DFT results

* H_i in the interfacial region of Si4O5N2 on Si(001), 1.3 Å into the Si from interface 1, bonded to 1 N at charge +1, bonded to 1 Si at charge -1: HISS (remark: one site in one model; a metastable level in HSE06; its rebonding leaves an atom further out short of a bond; the same calculation in HSE06 missed its lab check) thermodynamic transition level ε(0/-1) relative to the Si valence band maximum 0.90 eV
* O vacancy with added F near the interface of SiO2 on the (001) surface of Si (model 3), 5.6 Å into the amorphous SiO2 from interface 1: r2SCAN meta-GGA (remark: one site in one model; the same calculation in HSE06 missed its lab check) thermodynamic transition level ε(+1/0) relative to the Si valence band maximum 0.72 eV
* O vacancy near the interface in HfO2/SiO2/Si(110), 0.2 Å into the amorphous SiO2 from interface 1, the upper (110) face of Si against SiO2, at a site bonded to 2 Si: HSE06 hybrid DFT (remark: one site in one model; one charge is only metastable; this method missed its lab check) thermodynamic transition level ε(+1/0) relative to the Si valence band maximum -2.45 eV, trap level depth Ec − Et for the +1/0 transition, relative to Ec of silicon 3.57 eV, defect level (+1/0) above EV of a-SiO2 1.10 eV, thermodynamic transition level (+1/0), energy below the conduction band minimum of amorphous SiO2 6.38 eV, defect level (+1/0) above EV of a-HfO2 0.41 eV, thermodynamic transition level (+1/0), energy below the conduction band minimum of amorphous HfO2 5.15 eV